Calculated properties

PBEsol ΔSCF on r2SCAN geometries predicts that Ag on Cd's site next to Cl on Te's site in zinc-blende CdTe in F-43m (charge 0, atom: Ag with 3 Te at 2.71 Å, part of the defect) (remark: such values missed their lab check, which had only other elements) has an Ag 3d binding energy minus that of silver substituting for cadmium in charge state -1 of 0.47 eV.